Computed values

When a B antisite on the N site in cubic BN (defect charge 0, total spin 1, approximate point group Cs) is calculated with r²SCAN on HSE06 geometries (remark: the ground state is unsure), the total spin-up minus spin-down population of the B atoms is 1.49 electrons and the total spin-up minus spin-down population of the N atoms is 0.51 electrons.